Simulation summary

crystal	case	method	remark	result
oxygen vacancy in 3:2:1 amorphous In-Ga-Zn oxide (In:Ga:Zn cation ratio)	174-atom sample no. 1	HISS + transition-state theory with r2SCAN prefactors	a learned potential made the glass; not checked against measurements	log10 of the defect's diffusivity in cm²/s (at 100 °C, Fermi level at the conduction band minimum, with trapping at charge 0) -24.1; log10 of the defect's diffusivity in cm²/s (at 200 °C, Fermi level at the conduction band minimum, with trapping at charge 0) -19.1; log10 of the defect's diffusivity in cm²/s (at 300 °C, Fermi level at the conduction band minimum, with trapping at charge 0) -15.9; log10 of the defect's diffusivity in cm²/s (at 400 °C, Fermi level at the conduction band minimum, with trapping at charge 0) -13.6
H_i defect in amorphous In-W oxide, cation ratio In:W = 5:1	mean over samples	HSE06 (relaxed in HSE06) + transition-state theory with r2SCAN prefactors	a learned potential made the glass; the activation energy is too high, to judge by measurements on In-Ga-Zn oxides	log10 of the defect's diffusivity in cm²/s (at 100 °C, Fermi level at the conduction band minimum, with trapping at charge -1) -18.8; log10 of the defect's diffusivity in cm²/s (at 200 °C, Fermi level at the conduction band minimum, with trapping at charge -1) -15.1; log10 of the defect's diffusivity in cm²/s (at 300 °C, Fermi level at the conduction band minimum, with trapping at charge -1) -12.6; log10 of the defect's diffusivity in cm²/s (at 400 °C, Fermi level at the conduction band minimum, with trapping at charge -1) -10.9
H_i defect in amorphous In-Mg oxide, cation ratio In:Mg = 5:1	145-atom sample no. 5	r2SCAN + transition-state theory	a learned potential made the glass; the activation energy is too high, to judge by measurements on In-Ga-Zn oxides	log10 of the defect's diffusivity in cm²/s (charge +1, at 100 °C) -14.5; log10 of the defect's diffusivity in cm²/s (charge +1, at 200 °C) -11.8; log10 of the defect's diffusivity in cm²/s (charge +1, at 300 °C) -10.0; log10 of the defect's diffusivity in cm²/s (charge +1, at 400 °C) -8.9
hydrogen interstitial in low-density a-InGaZnO4 with a density of 4.75 g cm⁻³	mean over samples	HSE06 + transition-state theory with r2SCAN prefactors	a learned potential made the glass; the activation energy is too high, to judge by measurements	log10 of the defect's diffusivity in cm²/s (at 100 °C, Fermi level at the conduction band minimum, with trapping at charge -1) -20.5; log10 of the defect's diffusivity in cm²/s (at 200 °C, Fermi level at the conduction band minimum, with trapping at charge -1) -16.6; log10 of the defect's diffusivity in cm²/s (at 300 °C, Fermi level at the conduction band minimum, with trapping at charge -1) -14.0; log10 of the defect's diffusivity in cm²/s (at 400 °C, Fermi level at the conduction band minimum, with trapping at charge -1) -12.2